Experimentally, PbBi2Te4 (R-3m) has a formation enthalpy of -150 kJ/mol. At the PBEsol level, PbBi2Te4 (I-4m2) shows a formation energy of -0.11 eV/atom.

According to AM05, Ge5Si3 (P3m1) has a calculated smallest direct gap of 0.401 eV.

According to rVV10, Mo4S5Se3 (Pm) (Pm order with 35% unlike pairs) (remark: doubtful: it includes the strain energy of another functional's geometry) has a formation energy of -0.79 eV/atom.

At the LDA level, MgPb2SSe2 (P-3m1) (remark: doubtful: the gap is so narrow that the bands may be inverted) shows a hole mass (harmonic mean over directions) of 0.135 m_e.

At the rVV10 level, Ge2Ga2Te5 (P-3m1) shows a volume of 28.6 Å³/atom.

At the revPBE+D3(BJ) level, SnGeSSe3 (P3m1) (-1% uniaxial deformation along [1-100]) (remark: doubtful: it relaxed to a cell whose proportions differ from the given one's by over 8%) shows an energy relative to the unstrained cell of 0.559 meV/atom and a uniaxial stress, positive in tension of -0.847 GPa.

At the PBE level, ScInN2 (P4/mmm) (at 3 GPa) (remark: doubtful) shows a hole mass (harmonic mean over directions) of 0.537 m_e.

According to revTPSS, Zn6S5Se (P-4m2) (remark: doubtful: it includes the strain energy of another functional's geometry) has a formation energy of -0.71 eV/atom.

According to r2SCAN, KGeI3 (Pm-3m) has a volume of 40.5 Å³/atom.

At the revPBE level, Sc2Al3BN6 (P3m1) shows a hole mass (harmonic mean over directions) of 1.562 m_e.

According to GW (G₀W₀@PBEsol), MgZnSe2 (P3m1) has a calculated band gap of 2.82 eV.

At the PBEsol level, 4H-SrMnO3 (+1.6% uniaxial deformation along [1-100]) (remark: not the ground state) shows a net magnetic moment of 0.60 μB/atom.